DFT results

With PBE0-D3(BJ)/SMD//B3LYP-D4, we obtain for the conversion of Si(OCH₃)(OSiH₃)₃ and HF to SiF(OCH₃)(OSiH₃)₂ and SiH₃(OH) in an aqueous medium (undissociated solutes at 1 mol L⁻¹ in pure water, no explicit solvent molecules) (remark: checked against only a few measurements; the continuum hydrates HF too weakly) a reaction free energy at 25 °C of -25.6 kJ mol⁻¹.
With PBE0-D3(BJ)/SMD//B3LYP-D4, we obtain for the conversion of HF and SiH₂(OH)(SiH₂PH₂) to SiH₂F(OH) and SiH₃(PH₂) in an aqueous medium (undissociated solutes at 1 mol L⁻¹ in pure water, no explicit solvent molecules) (remark: checked against only a few measurements; the continuum hydrates HF too weakly) a reaction free energy at 25 °C of -125.4 kJ mol⁻¹.
With PBE0-D3(BJ)/SMD//B3LYP-D4, we obtain for the reaction Si(CH₃)₃(OSiH₃) + H₂SO₄ → Si(CH₃)₃(OS(O)₂(OH)) + SiH₃(OH) in aqueous solution (undissociated solutes at 1 mol L⁻¹ in pure water, no explicit solvent molecules) (remark: checked against only a few measurements) a reaction free energy at 25 °C of -3.1 kJ mol⁻¹.
Calculations on the aqueous reaction HF + Si(OH)3(OSiF3) → SiF4 + Si(OH)4 (undissociated molecules at 1 mol/L in pure water, no explicit solvent) with r²SCAN-D4/SMD//B3LYP-D4 (remark: checked against only a few measurements; the continuum hydrates HF too weakly) yield a reaction free energy at 25 °C of -15.7 kJ mol⁻¹.
With PBE0-D3(BJ)/SMD//B3LYP-D4, we obtain for the conversion of CH₃C(O)OOH and Ge(GeH₃)₄ to CH₃COOH and Ge(GeH₃)₃(OGeH₃) in an aqueous medium (undissociated solutes at 1 mol L⁻¹ in pure water, no explicit solvent molecules) (remark: checked against only a few measurements) a reaction free energy at 25 °C of -313.3 kJ mol⁻¹.
With ωB97M-V/SMD//B3LYP-D4, we obtain for HF + Zr(OH)₃(NHZr(OH)₃) → Zr(OH)₃(NH₂) + ZrF(OH)₃ (in water) (undissociated solutes at 1 mol L⁻¹ in pure water, no explicit solvent molecules) (remark: checked against only a few measurements; the continuum hydrates HF too weakly) a reaction free energy at 25 °C of -130.4 kJ mol⁻¹ and an Eel(products) − Eel(reactants) of -114.0 kJ mol⁻¹.
Calculations on the conversion of Si(OH)(CH₃)₂(OSi(OH)₃) and H₂O into Si(OH)₂(CH₃)₂ and Si(OH)₄ in water (undissociated solutes at 1 mol L⁻¹ in pure water, no explicit solvent molecules) with PBE0-D3(BJ)/SMD//B3LYP-D4 (remark: checked against only a few measurements) yield a reaction free energy at 25 °C of 4.1 kJ mol⁻¹.
Calculations on HF + Si(OH)₃(OHf(OH)₃) → Si(OH)₄ + HfF(OH)₃ (in water) (undissociated solutes at 1 mol L⁻¹ in pure water, no explicit solvent molecules) with DLPNO-CCSD(T)/CBS//B3LYP-D4 plus ωB97M-V/SMD solvation (remark: checked against only a few measurements; the continuum hydrates HF too weakly) yield a reaction free energy at 25 °C of -35.7 kJ mol⁻¹.